Compound	Space group	Case	Theory	Result
cubic scandium aluminum oxide Sc3Al5O12	Ia-3d	-	Boltzmann equation in r2SCAN	mean fractional phonon linewidth ⟨Γ/ω⟩ at room temperature from r²SCAN 2.6 %
monoclinic NaInTiP2O12S	Cc	-	Boltzmann equation in r2SCAN	mean fractional phonon linewidth ⟨Γ/ω⟩ at room temperature from r²SCAN 22.3 %
orthorhombic Cu8GeS6	Pmn21	-	Boltzmann equation in r2SCAN	mean fractional phonon linewidth ⟨Γ/ω⟩ at room temperature from r²SCAN 27.0 %
orthorhombic manganese vanadium oxide MnV2O5	Cmcm	temperature: 300	Boltzmann equation in r2SCAN	mean fractional phonon linewidth ⟨Γ/ω⟩ at room temperature from r²SCAN 3.1 %; proportion of the phonon thermal conductivity due to interband tunnelling at room temperature in r2SCAN 8.74 %
orthorhombic dysprosium ruthenium telluride Dy5Ru2Te2	Cmcm	temperature: 300	Boltzmann equation in r2SCAN	mean fractional phonon linewidth ⟨Γ/ω⟩ at room temperature from r²SCAN 3.2 %; wave-like tunneling fraction of the lattice thermal conductivity at room temperature from the Boltzmann transport equation with r2SCAN 21.00 %
tetragonal sodium gallium telluride NaGaTe2	I4/mcm	-	Boltzmann equation in r2SCAN	mean fractional phonon linewidth ⟨Γ/ω⟩ at room temperature from r²SCAN 10.0 %
Y2Te5	Cmcm	-	Boltzmann equation in r2SCAN+rVV10	mean fractional phonon linewidth ⟨Γ/ω⟩ at room temperature from r²SCAN 1.6 %
rhombohedral scandium chromium oxide ScCrO3	R3c	temperature: 300	Boltzmann equation in r2SCAN	mean fractional phonon linewidth ⟨Γ/ω⟩ at room temperature from r²SCAN 0.9 %; wave-like tunneling fraction of the lattice thermal conductivity at room temperature from the Boltzmann transport equation with r2SCAN 1.46 %